DFT results

[DFT-r2SCAN] In3AuCa3Si2 (P-62m, #189): absorptive part ε2 of the interband dielectric function averaged from 800 to 2500 nm = 21
[DFT-r2SCAN] AuTaTi (P4/nmm, #129): absorptive part ε2 of the interband dielectric function averaged from 800 to 2500 nm = 28
[DFT-r2SCAN] Y2CoPdGe4 (Amm2): absorptive part ε2 of the interband dielectric function averaged from 800 to 2500 nm = 28
[DFT-r2SCAN] ScZr5N4 (C2/m): absorptive part ε2 of the interband dielectric function averaged from 800 to 2500 nm = 27
[DFT-r2SCAN] Zn2IrZr (Pmmn, #59): absorptive part ε2 of the interband dielectric function averaged from 800 to 2500 nm = 14
[DFT-r2SCAN] Au6AgHf (C2/m, #12): absorptive part ε2 of the interband dielectric function averaged from 800 to 2500 nm = 38
[DFT-r2SCAN] MnAlP (Pnma): absorptive part ε2 of the interband dielectric function averaged from 800 to 2500 nm = 27
[r²SCAN+rVV10] Ba2PdAs2 (C2/m): absorptive part ε2 of the interband dielectric function averaged from 800 to 2500 nm = 9.8
[r²SCAN+rVV10] La2SiP (Cmcm, #63): absorptive part ε2 of the interband dielectric function averaged from 800 to 2500 nm = 14
[DFT-r2SCAN] Rh3LaSb (Cmcm, #63): absorptive part ε2 of the interband dielectric function averaged from 800 to 2500 nm = 40
[DFT-r2SCAN] NiSc6Sb2 (P-62m, #189): absorptive part ε2 of the interband dielectric function averaged from 800 to 2500 nm = 27
[DFT-r2SCAN] ZnRh2Li3 (Fddd, #70): absorptive part ε2 of the interband dielectric function averaged from 800 to 2500 nm = 31
[DFT-r2SCAN] Sc8C3N (R-3m): absorptive part ε2 of the interband dielectric function averaged from 800 to 2500 nm = 17
[DFT-r2SCAN] YPt3Sn (I4mm): absorptive part ε2 of the interband dielectric function averaged from 800 to 2500 nm = 32
[r²SCAN+rVV10] BiRuV (P4/nmm, #129): absorptive part ε2 of the interband dielectric function averaged from 800 to 2500 nm = 44
[DFT-r2SCAN] NbHfC2 (P4/mmm, #123): absorptive part ε2 of the interband dielectric function averaged from 800 to 2500 nm = 9.5
[DFT-r2SCAN] Ta2NbAl2 (P4/mbm): absorptive part ε2 of the interband dielectric function averaged from 800 to 2500 nm = 33
[DFT-r2SCAN] Sn6Co6Y (P6/mmm, #191): absorptive part ε2 of the interband dielectric function averaged from 800 to 2500 nm = 29
[DFT-r2SCAN] Pt3RhFe2 (Cmmm, #65): absorptive part ε2 of the interband dielectric function averaged from 800 to 2500 nm = 48
[DFT-r2SCAN] Ir3Zr2Si4 (Cmce, #64): absorptive part ε2 of the interband dielectric function averaged from 800 to 2500 nm = 31
[DFT-r2SCAN] Ta3Ti3Ge4 (Amm2, #38): absorptive part ε2 of the interband dielectric function averaged from 800 to 2500 nm = 40
[DFT-r2SCAN] Y5ZnS4 (I4/m): absorptive part ε2 of the interband dielectric function averaged from 800 to 2500 nm = 26
[DFT-r2SCAN] Bi4GaPd15 (P4/mmm, #123): absorptive part ε2 of the interband dielectric function averaged from 800 to 2500 nm = 32
[DFT-r2SCAN] Au7InAl2 (I4/mmm): absorptive part ε2 of the interband dielectric function averaged from 800 to 2500 nm = 65